Crystal; Symmetry; System; Theory; Remark; Result
ZrTiSi₂; Amm2, #38; -; MS-PBEl; -; "density of states within about 0.4 eV of the Fermi level 0.398 states/eV per atom; energy of mixing from ZrSi and TiSi in the Cmcm structure 36.27 meV/atom"
Hf6Te3Se; Amm2; -; r2SCAN+rVV10; -; density of states within about 0.4 eV of the Fermi level 0.434 states/eV per atom
TaTi₅C₆; P3̄m1, #164; -; DFT (r2SCAN); -; density of states within about 0.4 eV of the Fermi level 0.198 states/eV per atom
Ag₂Cu₂BiSb; P4̄m2, #115; -; DFT (r2SCAN); -; "density of states within about 0.4 eV of the Fermi level 0.358 states/eV per atom; highest zone-centre vibration of the computed cell 177.7 cm⁻¹; energy of mixing from AgCuSb and AgCuBi in the F-43m structure -0.136 meV/atom"
AlB2-type TaB2; P6/mmm; -; rSCAN; -; density of states within about 0.4 eV of the Fermi level 0.324 states/eV per atom
La₈AgAuAl₂; I4/mmm, #139; +3% [100]/[001] shear strain; hybrid DFT (HSE06); -; "density of states within about 0.4 eV of the Fermi level 0.773 states/eV per atom; energy relative to the unstrained cell 2.535 meV/atom; shear stress 0.884 GPa"
ScPtPdIn; Imm2, #44; -; LAK; -; density of states within about 0.4 eV of the Fermi level 0.454 states/eV per atom
Ti₂MoRu₉; P3̄m1, #164; -; mBEEF; -; density of states within about 0.4 eV of the Fermi level 1.098 states/eV per atom
PdAlSn; F-43m; -; SCAN+rVV10; -; density of states within about 0.4 eV of the Fermi level 0.311 states/eV per atom
La₂Au₄ZnCd₃; C222, #21; -; OFR2; -; density of states within about 0.4 eV of the Fermi level 0.529 states/eV per atom
Ge₄SnSi₂C; Pm, #6; -; DFT (LDA); -; "density of states within about 0.4 eV of the Fermi level 0.244 states/eV per atom; energy of mixing from Ge4Si3C and Ge4Sn3C in the Pm structure 71.10 meV/atom"
PtPd₄Bi; C2/m, #12; -; LDA (VWN); -; density of states within about 0.4 eV of the Fermi level 0.787 states/eV per atom
HfTi5C3N3; P4mm; -; r2SCAN+SOC; -; density of states within about 0.4 eV of the Fermi level 0.314 states/eV per atom
AgPdSn; Amm2, #38; -; r2SCAN+D3(BJ); -; density of states within about 0.4 eV of the Fermi level 0.299 states/eV per atom
VPd₃; Pm3̄m, #221; -; hybrid DFT (HSE06); -; "density of states within about 0.4 eV of the Fermi level 0.790 states/eV per atom; spin polarisation near the Fermi level 31.40 %; largest spin moment on one atom 2.229 μB"
ScCo3Al4; Im-3m; -; DFT-PBEsol; -; "density of states within about 0.4 eV of the Fermi level 0.903 states/eV per atom; spin polarisation near the Fermi level 1.62 %; shear modulus (Hill average) 50.45 GPa; Young's modulus (Hill average) 135.2 GPa; highest zone-centre vibration of the computed cell 491.5 cm⁻¹; largest spin moment on one atom 0.212 μB"
Y2ScRh3Ni3In3; Imm2; -; SG4; -; "density of states within about 0.4 eV of the Fermi level 0.659 states/eV per atom; energy of mixing from ScRhNiIn and YRhNiIn in the F-43m structure 1.219 meV/atom"
Ba₃MgO; Pm3̄m, #221; -; DFT (LDA); -; density of states within about 0.4 eV of the Fermi level 0.971 states/eV per atom
ScHf₄; I4/m, #87; -; rev-vdW-DF2; -; density of states within about 0.4 eV of the Fermi level 1.420 states/eV per atom
K₃RbF₈; Immm, #71; -; hybrid DFT (HSE06); doubtful: the average over energy may be far from the value at the Fermi level itself, and can even change the other way; density of states within about 0.4 eV of the Fermi level 0.823 states/eV per atom
ZrIr2Co; C2/m; -; LDA (VWN); -; density of states within about 0.4 eV of the Fermi level 0.991 states/eV per atom
Cu8SnSi; P4/m; -; DFT-PBEsol; doubtful; density of states within about 0.4 eV of the Fermi level 0.259 states/eV per atom
TaNbCo₆Al₄; I4/mmm, #139; -2.25% biaxial strain parallel to (001); DFT (r2SCAN); -; "density of states within about 0.4 eV of the Fermi level 0.445 states/eV per atom; energy relative to the unstrained cell 15.29 meV/atom; mean in-plane stress, positive in tension -9.052 GPa"
TiNb2Al9; Fmmm; -; DFT-PBEsol; -; "density of states within about 0.4 eV of the Fermi level 0.284 states/eV per atom; shear modulus (Hill average) 104.0 GPa; Young's modulus (Hill average) 244.8 GPa; highest zone-centre vibration of the computed cell 380.6 cm⁻¹; energy of mixing from TiAl3 and NbAl3 in the I4/mmm structure 0.645 meV/atom; Poisson's ratio (Hill average) 0.177"